Computed values

DFT-r2SCAN run on water impurity in amorphous Ga2O3 (one extra H2O, in molecular form or as two OH groups), at a site beside a void where it rests at charge 0 as a whole molecule, with O bonded to Ga at 2.20 Å (remark: a learned potential made the glass; not checked against measurements, and a related check on crystals missed; one site in one model) finished: energy of the hydroxyl pair with respect to the undissociated molecule = 0.19 eV
transition-state theory with Eckart tunneling on CCSD(T)//ωB97X-D3(BJ) run on gas-phase protolytic ligand exchange between TiCl4 and CH3CH(CH3)OH forming Ti(CH3CH(CH3)O)Cl3 and HCl (remark: the same calculation in ωB97M-V missed its lab check on rates; its basis overbinds saddles with such heavy atoms, so the barrier is probably too low) finished: log10 of the high-pressure-limit rate constant (cm³ molecule⁻¹ s⁻¹) at 100 °C = -16.7, log10 of the high-pressure-limit rate constant (cm³ molecule⁻¹ s⁻¹) at 200 °C = -16.3, log10 of the high-pressure-limit rate constant (cm³ molecule⁻¹ s⁻¹) at 300 °C = -16.0, log10 of the high-pressure-limit rate constant (cm³ molecule⁻¹ s⁻¹) at 400 °C = -15.8
HSE06 on r²SCAN geometries run on amorphous InGaZnO4, Zn atom (neighbours O at 1.97, 1.97, 1.97 and 1.99 Å; nearest metal Ga at 2.95 Å; 2.4 Å from the defect) at interstitial H (charge +1; as a hydroxyl; nearest metals Ga at 2.3 Å, Zn at 2.4 Å, Zn at 2.6 Å, In at 2.8 Å and In at 2.8 Å) (remark: such values missed their lab check; a learned potential made the glass; includes a lasting rearrangement of the glass) finished: ⁶⁷Zn quadrupolar coupling constant C_Q = 43.0 MHz, asymmetry parameter η of the electric field gradient tensor = 0.15
RPBE//PBE0-D3(BJ) run on gas-phase reaction Mo((CH3)3CN)2Cl2 → Mo((CH3)3CN)2Cl + Cl (remark: not checked against measurements) finished: molar enthalpy of reaction at 298 K = 389.9 kJ/mol
harmonic transition-state theory on r²SCAN+rVV10//rev-vdW-DF2 run on elementary step CHCHCHCHCHO* + O* → CHCHCHCHCO* + OH* on Rh(111) (remark: the same calculation in rev-vdW-DF2 missed its lab check on barriers; a lower path, on which other bonds change too, may exist; the slab's lower magnetic state isn't used) finished: 200 °C forward rate constant per site at unit coverages, log10(k/s⁻¹) = -3.8, 300 °C forward rate constant per site at unit coverages, log10(k/s⁻¹) = -0.7, 400 °C forward rate constant per site at unit coverages, log10(k/s⁻¹) = 1.5, log10 of the reverse rate constant in s⁻¹ at 300 °C, per site at unit coverages = -3.0
rev-vdW-DF2 run on NO on the (10-15) surface of ruthenium (remark: this method missed its lab check on binding energies) finished: adsorption free energy in the harmonic approximation at 200 °C and 10 Pa = -1.96 eV, adsorption free energy in the harmonic approximation at 300 °C and 10 Pa = -1.70 eV, adsorption free energy in the harmonic approximation at 400 °C and 10 Pa = -1.44 eV
RPBE on r²SCAN geometries run on niobium(III) nitride (P-6m2), Nb vacancy diffusion, self-diffusion (remark: not checked against measurements; activation energies built on it missed their lab check) finished: barrier to long-range 3D migration = 2.97 eV
ωB97M-V//ωB97X-D3(BJ) run on gas-phase EI fragmentation SiClBr2I + e⁻ → [SiClBr2]⁺ + I + 2e⁻ (remark: not checked against measurements) finished: reaction threshold energy from thermochemistry at 0 K = 10.58 eV
rev-vdW-DF2 run on bare (100) surface of TiN, ordered monolayer of the phosphonic acid C4H11O3P (R-PO(OH)2 → RPO3H* + ½ H2, R = butyl), 3.74 molecules per nm², 1 per cell (remark: not checked against measurements) finished: energy change per molecule on reaction of the gas with the uncoated surface (negative if energy is released) = -3.29 eV, ΔE_rxn per unit area (vs uncoated surface + gas, negative if exothermic) = -12.3 eV/nm², work function Φ of the uncoated substrate = 3.20 eV
RPBE run on C3≡Si• dangling bond near the SiO2/4H-SiC(11-20) interface, 0.8 Å into the 4H-SiC from interface 1, total charge 0, reaction: Si• + H2 → Si-H + H (remark: one path at one site in one model; the same calculation in HSE06 missed its lab check) finished: Ea (forward) = 0.78 eV
binary-encounter-Bethe (BEB) theory on Hartree-Fock orbitals with an ωB97M-V threshold run on gaseous Al(NCO)2, name: bis(isocyanato)aluminium (remark: not checked against measurements) finished: electron-impact ionisation rate coefficient for Maxwellian electrons at kT = 2 eV = 2.7e-16 m³/s, electron-impact ionisation rate coefficient for Maxwellian electrons at kT = 3 eV = 1.9e-15 m³/s, electron-impact ionisation rate coefficient for Maxwellian electrons at kT = 5 eV = 1.2e-14 m³/s, electron-impact ionisation rate coefficient for Maxwellian electrons at kT = 10 eV = 6.4e-14 m³/s
DFT-PBEsol run on rock-salt MgO with 5 Be for Mg in 16 formula units, one quasi-random cell, stress-free, space group P1 (remark: not checked against measurements) finished: ω_min of the optical phonons at Γ (32-atom cell, nonanalytic term excluded) = 126 1/cm, ω_max(Γ) (optical modes, 32-atom cell, no LO-TO splitting) = 1032 1/cm
r²SCAN-D4//ωB97X-D3(BJ) run on gas-phase dissociation EtCOMe → CH3C(O)CH2 + CH3, parent molecule: 2-butanone (remark: not checked against measurements) finished: bond dissociation energy at 0 K = 3.20 eV
DFT-HSE06 run on baddeleyite-type hafnium(IV) oxide, Fe(Hf) center, charge +2, spin 3, about C1 symmetry, nucleus: O with 1 Fe at 1.95 Å and 3 Hf at 2.24 to 2.64 Å, 1.95 Å from the atom with the most spin (remark: a lower, rearranged state exists) finished: integrated p spin density inside the atomic PAW sphere = 0.114 electrons
PBE0-D3(BJ)//ωB97X-D3(BJ) run on gaseous Ru(NMe2)3⁺, singlet, cation of: tris(dimethylamido)ruthenium finished: ΔE(singlet → triplet) excluding zero-point energy = 0.14 eV
RPBE ΔSCF on r²SCAN+rVV10 geometries run on bare Mo(110), surface Mo atom (bonded to H and 10 Mo, and to Ta of the adsorbate; 0.1 Å above the adsorbate-free surface's top heavy atom) beside intact adsorbed Ta(NMe2)5, coverage 0.89 per nm² (remark: its lab check passed, but had no case like this; partly dissociated, with a bond stretched by over 18%; at best metastable, as a reacted form is lower) finished: binding energy Eb of the molybdenum 3d5/2 level with respect to the Fermi energy after calibration to one experimental line = 227.74 eV, Mo 3d5/2 BE shift from the substrate signal = -0.16 eV
harmonic transition-state theory on r²SCAN+rVV10//rev-vdW-DF2 run on SiCl3I* dissociation to SiCl3* + I* over Si-terminated HfSi(210) (lattice constants b < c < a) (remark: the same calculation in rev-vdW-DF2 missed its lab check on barriers; an adsorbate has partly split; the barrier may be too low, as DFT didn't follow the whole path; it probably has a faster way to split) finished: 200 °C forward rate constant, log10(k/s⁻¹) = 11.5, 300 °C forward rate constant, log10(k/s⁻¹) = 11.6, 400 °C forward rate constant, log10(k/s⁻¹) = 11.7
DFT (LDA) run on bilayer of α-In2Se3-type In2S3 (fourfold side up) on α-In2Se3-type In2S3 (fourfold side down) sliding from AbBcA BcAaB to AbBcA CaBbC stacking, sites lettered from the bottom, anions in capitals (remark: not checked against measurements) finished: a (constrained to the monolayer lattice constant aML) = 3.824 Å, peak interlayer shear stress (out of AbBcA BcAaB stacking) = 450 MPa
rev-vdW-DF2 run on amorphous SiO2 bearing 2.1 O-bound trimethylsilyl (TMS) groups and 2.1 OH per square nanometer, band of the bend of OH bonded to Si (mixed with the motion of the slab's own bonds; Si-O stretch of OH bonded to Si; one mode per cell), 1.5 nm² cell (remark: not checked against measurements; one small patch, and a learned potential made the glass) finished: integrated IR absorption intensity per cell, polarised along the surface normal = 0.0 km/mol
RPBE run on niobium trialuminide (I4/mmm), Ni(Al) center, the 2b Al site, D022 structure (remark: not checked against measurements; it's magnetic in only some functionals) finished: relative formation energy of Ni (most stable site = 0) under extreme Al-rich conditions, at which a native defect forms at no energy cost = 2.13 eV, relative formation energy of Ni (most stable site = 0) under extreme Nb-rich conditions, at which a native defect forms at no energy cost = 0.57 eV, formation energy relative to the most stable Ni site, at the midpoint of the chemical potential range = 0.57 eV
B3LYP-D4/C-PCM run on first transition state in the aqueous cleavage of the Si-Si bond of SiH-Si at a corner of a ten-atom cage cut from silicon and capped with H, as on a (111) face (a cluster model of silicon) by OH⁻, 3 further explicit waters, etchant at 1 mol/L, direct path with no adduct; at this point: Si-O forms, Si-Si breaks and H transfer finished: Si–Si(leaving group) distance = 2.460 Å, imaginary frequency magnitude = 424 1/cm, r(Si–O, forming) = 2.158 Å, forming bond–leaving group bond angle = 174 °
ωB97M-V//ωB97X-D3(BJ) run on the gas-phase dissociation TaCl4(NHMe)⁺ → TaCl3(NHMe) + Cl⁺ (remark: not checked against measurements) finished: 0 K dissociation energy = 7.88 eV
DFT-r2SCAN run on elemental silicon, Se(Si)–Se(Si), net spin 1 μB at charge +1 and 0 μB at charge 0 (remark: depends on the cell's size; this method missed its lab check) finished: (+/0) charge transition level above the VBM = 0.65 eV, (+/0) charge transition level below the CBM = 0.12 eV
optB88-vdW//rev-vdW-DF2 run on decomposition of chemisorbed or physisorbed CH3NH2 to surface-bound CH2NH2 and H on Hf/N-terminated HfN(100) (remark: the same calculation in rev-vdW-DF2 missed its lab check; the program warned about an electronic state) finished: activation barrier relative to the adsorbed reactant = 1.41 eV, apparent activation energy relative to the gas-phase reactant = 0.14 eV
RPBE on rescaled rev-vdW-DF2 geometries run on Hf in place of one Si atom in the top plane of the Si-terminated MnP-type RhSi(011) surface, axes b < a < c (remark: the same calculation in rev-vdW-DF2 missed its lab check on pure metals) finished: reaction energy ΔE for host + Hf(s) → Hf-substituted host + Si(s) = 0.50 eV
DFT-HSE06 run on interstitial F in amorphous In-Ga oxide (In:Ga = 1:2), mean over sites, Fermi level at the conduction band minimum, against ½F2 (remark: a learned potential made the glass; not checked against measurements) finished: E_f (q = -1) = -3.19 eV
DFT-r2SCAN run on Al (Fm-3m), Si-F pair (Si on Al's site and F off-centre on a vacant Al site), 108-site supercell, 4.11 Å apart, on lattice sites 2.82 Å apart, sharing no host neighbours, F beside 3 Al finished: change in relaxation volume upon pair formation = -0.3 Å³, maximum host-atom displacement = 0.17 Å, net Bader charge of silicon = -1.60 e, shortest silicon-aluminum distance = 2.74 Å, distance of the silicon atom from its nominal lattice position = 0.06 Å, net Bader charge of fluorine = -1.05 e
DFT-r2SCAN run on a-InGaZnO (In:Ga:Zn = 5:1:6), O atom (neighbours Zn at 2.05 Å (which has 5 O), In at 2.12 Å (5 O), In at 2.17 Å (5 O), Zn at 2.19 Å (4 O); 2.44 Å from the defect) at an O vacancy holding two H (charge 0; as two H on metals; the missing O was bonded to 1 In and 3 Zn; nearest metals Zn at 1.9 Å, Zn at 1.9 Å, In at 2.1 Å, Zn at 2.2 Å and In at 3.6 Å) (remark: not checked against measurements; a learned potential made the glass; with the core hole its sign may differ) finished: initial-state O 1s binding energy relative to the average for oxygen in the defect-free film = 0.09 eV, initial-state contribution to the O 1s binding energy shift, referenced to the same atom with no defect present = 0.45 eV
TASK on r²SCAN+rVV10 geometries run on 2H-WS2 (P63/mmc) with a substitutional As_S density of 5.7×10²⁰ cm⁻³ (1.56% of the S sublattice), bulk layered crystal, periodic array of neutral dopants, at the undoped r2SCAN+rVV10 lattice, no spin-orbit coupling (remark: not checked against measurements) finished: doped-to-undoped band velocity ratio at the Fermi surface, corrected for supercell band folding = 0.97, unfolded-band spectral weight at kF = 88 %, fraction of the band's weight on arsenic at the Fermi surface = 2.8 %, host band weight on the substitution site before doping (at the Fermi surface) = 0.5 %
ωB97M-V//ωB97X-D3(BJ) run on the gas-phase dissociative ionization e⁻ + Fe(CO)3(N2) → Fe(CO)3⁺ + N2 + 2 e⁻ (remark: not checked against measurements; far from the other functionals) finished: reaction threshold energy from thermochemistry at 0 K = 7.21 eV
PBEsol ΔSCF on r²SCAN+rVV10 geometries run on clean CoSi2(111) with the surface stacking sequence Si/Co/Si, C atom (bonded to H and 2 C; one of 3 alike) of intact adsorbed pyridine, coverage 0.91 per nm² (remark: not checked against measurements) finished: core-level C 1s binding-energy shift (relative to C bonded to H and 2 C in gaseous pyridine, 1.39 and 1.39 Å from its heavy neighbours, after adding the adsorbate-free surface's work function) = -0.61 eV
harmonic transition-state theory on rev-vdW-DF2 run on dissociation of adsorbed CH3NH into CH2NH* and H* on Si-terminated NbSi2(10-12) (remark: this method missed its lab check on barriers) finished: 200 °C forward rate constant, log10(k/s⁻¹) = -0.2, 300 °C forward rate constant, log10(k/s⁻¹) = 2.1, 400 °C forward rate constant, log10(k/s⁻¹) = 3.7, log10 of the reverse rate constant in s⁻¹ at 300 °C, per site at unit coverages = 5.6